HSEsol gives a sheet of SnSSe an electron affinity of 5.08 eV.

hybrid DFT (HSE06) gives a nanosheet of GeSb2Te4 (GST124) (remark: doubtful) an electron affinity of 4.20 eV.

PBE+D3(BJ) gives a sheet of HgZnBr4 (on the lattice of HgZnCl4) an electron affinity of 4.75 eV.

hybrid DFT (HSE06) predicts that a sheet of MoO2 (+1% biaxial strain in its plane) has an electron affinity of 5.91 eV.

hybrid DFT (HSE06) gives a nanosheet of Pb2Sc2S5 an electron affinity of 5.41 eV.

hybrid DFT (HSE06) predicts that a nanosheet of MoS2 (molybdenum disulfide) (+2% uniaxial strain along the shortest lattice vector) has an electron affinity of 4.33 eV.

DFT (r2SCAN) predicts that a nanosheet of Sn3MgO4 (remark: doubtful) has an electron affinity of 2.58 eV.

LAK gives a nanosheet of GeS2 (germanium disulfide) an electron affinity of 4.04 eV.

PBE+D3(BJ) gives a sheet of BiSbSeTe2 (remark: doubtful) an electron affinity of 4.33 eV.

DFT (PBE) predicts that a nanosheet of W2S3Se (remark: doubtful) has an electron affinity of 3.45 eV.

hybrid DFT (HSE06) predicts that a nanosheet of MoSeTe has an electron affinity of 3.66 eV.

DFT (PBEsol) gives a nanosheet of Ga2SeS (remark: doubtful) an electron affinity of 3.72 eV.